WMoSe3Te (#25), V_W⁰ defect (next to 4 Se and 2 Te), supercell size: 24 atoms by HSE06 -> calculated energy of the lowest unoccupied state relative to the highest occupied state 0.000 eV
Tl2HgSe2 (Pbam) by LDA -> E_f -0.27 eV atom⁻¹
AuAg6In2 (#12) by HSE06 -> mean atomic volume 18.5 Å3/atom
CdCl2 (cadmium chloride) (#166), two-dimensional structure, 1L by LDA -> mh* (harmonic average over directions) 1.004 m_e
2H-BaNiO3 (P63/mmc), Mg substituting for Ni, 1 in 6 by r²SCAN -> substitution energy -0.15 eV
Ti4C3Bi (#166), V_Bi⁰ defect, 32-atom cell, μi = μi(pure element) by N12 (remark: doubtful: it includes the strain energy of another functional's geometry) -> defect formation enthalpy ΔHf 0.95 eV
SrTi2Nb2O6 (#123), V_O⁰ defect (4-fold site), 33-atom cell, μi = μi(pure element) by vdW-DF2 (remark: doubtful: it includes the strain energy of another functional's geometry) -> defect formation enthalpy ΔHf 6.00 eV
1T-vanadium disulfide (#164), Sn_S defect, sublattice concentration 1/18 by rVV10 -> electronic density of states near the Fermi level (within about 0.4 eV) 0.614 states/eV per atom, electron spin polarization in an energy window around EF 3.64 %, net spin magnetisation per cell 3.958 μ_B, highest spin moment of any atom 0.957 μ_B
Ta4RhCo (#124), Al_Co defect, sublattice concentration 1/4 by r²SCAN -> electronic density of states near the Fermi level (within about 0.4 eV) 0.822 states/eV per atom
Ni4CuAl3 (P4/mmm) by r²SCAN -> mean atomic volume 11.5 Å3/atom
AsS2 (#4), Si_S defect (site 1 of 8), sublattice concentration 1/16 by HSE06+D3 -> calculated largest Eg near the Fermi energy 1.420 eV, calculated energy of the lowest unoccupied state relative to the highest occupied state 1.420 eV
Cu3Si (tricopper silicide) (#221), (311)-oriented surface, 9.7 Å thick by PBEsol -> E_vac − EF 4.65 eV
Mg2TiSn (#123), N_i⁰ defect, supercell size: 32 atoms by r²SCAN -> largest displacement of a host atom 0.160 Å
Co2AlSi2 (#164), Ir_Co defect, sublattice concentration 1/18 by WC -> electronic density of states near the Fermi level (within about 0.4 eV) 0.329 states/eV per atom
SrPdP (#198), Co_Pd defect, sublattice concentration 1/8 by r2SCAN+rVV10 -> substitution energy 0.92 eV
Hf5TiC2N4 (#164), V_Hf⁰ defect (site 2 of 3), 36-atom cell, μi = μi(pure element) by HSE06 (remark: doubtful: it includes the strain energy of another functional's geometry) -> defect formation enthalpy ΔHf 2.11 eV
δ-Pd2Al3 (P-3m1), (10-10) surface, 7.3 Å film by r2SCAN+rVV10 -> E_vac − EF 4.61 eV
TaIr(001) surface (#51), 4.8 Å thick by HSE12s -> electronic density of states near the Fermi level (within about 0.4 eV) 0.569 states/eV per atom
TiNbCN (P4mm), neutral Ti vacancy (next to 5 C and 1 N), 32-atom cell, from the pure elements by PBEsol -> defect formation enthalpy ΔHf 5.35 eV
KNbO3 (R-3), (10-11) surface, 9.1 Å film by r²SCAN -> VBM depth below vacuum 6.14 eV
Ta2Mo2WCrN6 (#8) by r²SCAN -> E_f -0.66 eV atom⁻¹
MnAl3 (#136) by PBEsol -> ρ_calc 3.554 g/cm^3, mean nearest-neighbour distance 2.407 Å, a-axis lattice constant 6.198 Å, cell length c 6.612 Å, Al–neighbour distance averaged over the 2 closest atoms 2.433 Å; vs observed: MnAl3 (phase not stated): density = 3.896 g/cm³ (X-ray)
AcScO3 (#74), Zr_Ac defect, sublattice concentration 1/8 by PBEsol -> net spin magnetisation per cell 1 μ_B
PdGeS3 (C2/m), Bi substituting for Ge, 1 in 6 by r2SCAN+rVV10 -> calculated largest Eg near the Fermi energy 0.458 eV, calculated energy of the lowest unoccupied state relative to the highest occupied state 0.255 eV
TaWMo2Se8 (#44), Ga_Mo defect, sublattice concentration 1/4 by r2SCAN+D3(BJ) (remark: doubtful: the cells may differ in a second way, such as a distortion that only some of them made, so their differences needn't come from the stated change) -> average bond length at the dopant site (6 nearest neighbors) 2.599 Å
Fr2KAgF6 (#225), F_i⁰ defect, 30-atom cell, μi = μi(pure element) by PBEsol -> defect formation enthalpy ΔHf 0.57 eV
Cs2SrZn2Se4 (C2/m) by MS0 (remark: doubtful: it includes the strain energy of another functional's geometry) -> E_f -1.28 eV atom⁻¹
Ga2Al4P3As3 (#25), Sn_Ga defect (next to 2 As and 2 P), sublattice concentration 1/4 by HSE06 -> calculated largest Eg near the Fermi energy 1.600 eV, calculated energy of the lowest unoccupied state relative to the highest occupied state 0.000 eV
Ti2TaMn(110) surface (#123), 16.8 Å thick by HISS (remark: doubtful: it includes the strain energy of another functional's geometry) -> γ_surf 2.72 J/m²
K2CuIrH6 (#164) by HSE06 -> calculated minimum direct band gap 3.242 eV
Sn3GeSi6 (Cm), Bi substituting for Si (site 3 of 6), 1 in 18 by r²SCAN (remark: doubtful) -> net spin magnetisation per cell 0.375 μ_B, highest spin moment of any atom 0.044 μ_B
teepleite (Na2H4BO4Cl), F_Cl defect, sublattice concentration 1/4 by HSE06 (remark: doubtful: it includes the strain energy of another functional's geometry) -> substitution energy -1.39 eV